[HSE06 on r2SCAN geometries] amorphous In-Ga-Zn oxide (In:Ga:Zn = 2:1:3), In atom (bonded to 6 O; to 5 O without the defect; 3.84 Å from the defect) at interstitial H (charge -1; as H on metal; nearest metals Zn at 1.6 Å, Zn at 1.7 Å, In at 2.9 Å, In at 3.1 Å and Zn at 3.3 Å) (remark: such values missed their lab check, which had only other elements; a learned potential made the glass; usually not the lowest form at this charge): ¹¹⁵In quadrupole coupling C_Q (eQV_zz/h) = 174 MHz
[r2SCAN meta-GGA] amorphous indium gallium zinc oxide with an atomic ratio of In:Ga:Zn = 2:2:1, In atom (with a share of the trapped electrons; neighbours O at 2.17, 2.18, 2.20, 2.29 and 2.34 Å; nearest metal In at 2.83 Å; 4.95 Å from the defect) at interstitial H (charge -1; as a hydroxyl; nearest metals Ga at 2.4 Å, Zn at 2.4 Å, Ga at 2.6 Å, In at 2.8 Å and Zn at 2.9 Å) (remark: such values missed their lab check, which had only other elements; a learned potential made the glass; it may ionize in a larger cell; metals trap two of the electrons, and in HSE06 such forms are almost never as stable as charge +1): ¹¹⁵In quadrupole coupling C_Q (eQV_zz/h) = 181 MHz, EFG asymmetry parameter η = 0.16
[LAK on r2SCAN geometries] amorphous In-Ga-Zn oxide (In:Ga:Zn = 2:1:1), In atom (bonded to 6 O; 3.89 Å from the defect) at an O vacancy (charge 0; the missing O was bonded to 2 In and 1 Ga; nearest metals Ga at 1.6 Å, In at 1.7 Å, In at 2.2 Å, Zn at 3.8 Å and In at 3.9 Å) (remark: such values missed their lab check, which had only other elements; a learned potential made the glass): ¹¹⁵In quadrupole coupling C_Q (eQV_zz/h) = 159 MHz
[r2SCAN meta-GGA] amorphous ternary oxide containing indium and zinc in a mole ratio of 2 to 1, In atom (bonded to 5 O at 2.09 to 2.21 Å), non-defective cell, melt-quench realization 2 (remark: such values missed their lab check, which had only other elements; a learned potential made the glass): ¹¹⁵In quadrupole coupling C_Q (eQV_zz/h) = 316 MHz, EFG asymmetry parameter η = 0.22
[LAK on r2SCAN geometries] amorphous indium gallium zinc oxide with an atomic ratio of In:Ga:Zn = 2:1:2, In atom (bonded to 5 O; 2.54 Å from the defect) at an O vacancy (charge +2; the missing O was bonded to 3 In; nearest metals In at 2.5 Å, In at 2.5 Å, In at 2.5 Å, In at 3.3 Å and Zn at 3.4 Å) (remark: such values missed their lab check, which had only other elements; a learned potential made the glass; includes a lasting rearrangement of the glass): ¹¹⁵In quadrupole coupling C_Q (eQV_zz/h) = 199 MHz
[r2SCAN meta-GGA] amorphous ternary oxide containing indium and gallium in a mole ratio of 1 to 1, In atom (bonded to 5 O; 2.60 Å from the defect) at interstitial H (charge -1; as a hydroxyl; nearest metals Ga at 2.6 Å, In at 2.6 Å, In at 2.6 Å, In at 2.7 Å and In at 3.2 Å) (remark: such values missed their lab check, which had only other elements; a learned potential made the glass; it may ionize in a larger cell; metals trap two of the electrons, and in HSE06 such forms are almost never as stable as charge +1): ¹¹⁵In quadrupole coupling C_Q (eQV_zz/h) = -225 MHz, EFG asymmetry parameter η = 0.84
[r2SCAN meta-GGA] amorphous indium gallium zinc oxide with an atomic ratio of In:Ga:Zn = 10:1:1, In atom (bonded to 6 O; 3.64 Å from the defect) at interstitial H (charge -1; as a hydroxyl; nearest metals Zn at 2.3 Å, Ga at 2.4 Å, In at 2.6 Å, In at 2.6 Å and In at 2.9 Å) (remark: such values missed their lab check, which had only other elements; a learned potential made the glass; it may ionize in a larger cell; metals trap two of the electrons, and in HSE06 such forms are almost never as stable as charge +1; includes a lasting rearrangement of the glass; the sign means little, as η is near 1): ¹¹⁵In quadrupole coupling C_Q (eQV_zz/h) = -122 MHz, EFG asymmetry parameter η = 0.93
[r2SCAN meta-GGA] amorphous ternary oxide containing indium and gallium in a mole ratio of 3 to 1, In atom (bonded to 5 O and 1 H; to 6 O without the defect; 2.01 Å from the defect) at an O vacancy holding one H (charge +1; as H on metal; the missing O was bonded to 1 In and 2 Ga; nearest metals Ga at 1.7 Å, In at 2.2 Å, Ga at 2.4 Å, Ga at 2.7 Å and Ga at 3.5 Å) (remark: such values missed their lab check, which had only other elements; a learned potential made the glass): ¹¹⁵In quadrupole coupling C_Q (eQV_zz/h) = 136 MHz, EFG asymmetry parameter η = 0.52
[r2SCAN with semicore states] amorphous indium gallium zinc oxide with an atomic ratio of In:Ga:Zn = 4:2:3, In atom (bonded to 5 O at 2.05 to 2.23 Å), non-defective cell, melt-quench realization 4 (remark: such values missed their lab check, which had only other elements; a learned potential made the glass): ¹¹⁵In quadrupole coupling C_Q (eQV_zz/h) = -300 MHz
[r2SCAN meta-GGA] melt-quenched amorphous InGaZnO4 (quench rate 3 K/ps), In atom (bonded to 5 O and 1 H; to 6 O without the defect; 1.92 Å from the defect) at an O vacancy holding one H (charge +1; as H on metal; the missing O was bonded to 3 In and 1 Zn; nearest metals Zn at 2.0 Å, In at 2.0 Å, In at 2.7 Å, In at 3.1 Å and Ga at 3.3 Å) (remark: such values missed their lab check, which had only other elements; a learned potential made the glass): ¹¹⁵In quadrupole coupling C_Q (eQV_zz/h) = -188 MHz, EFG asymmetry parameter η = 0.44
[r2SCAN meta-GGA] amorphous ternary oxide containing indium and zinc in a mole ratio of 5 to 1, In atom (bonded to 7 O; to 6 O without the defect; 3.97 Å from the defect) at an O vacancy holding two H (charge +2; as one H on metal and a hydroxyl; the missing O was bonded to 3 In; nearest metals In at 2.1 Å, In at 2.1 Å, In at 2.3 Å, In at 3.4 Å and In at 3.6 Å) (remark: such values missed their lab check, which had only other elements; a learned potential made the glass; includes a lasting rearrangement of the glass): ¹¹⁵In quadrupole coupling C_Q (eQV_zz/h) = 114 MHz, EFG asymmetry parameter η = 0.74
[r2SCAN with semicore states] amorphous In-Ga-Zn oxide (In:Ga:Zn = 1:1:2), In atom (bonded to 5 O at 2.05 to 2.32 Å), defect-free, quenched sample 6 (remark: such values missed their lab check, which had only other elements; a learned potential made the glass): ¹¹⁵In quadrupole coupling C_Q (eQV_zz/h) = 357 MHz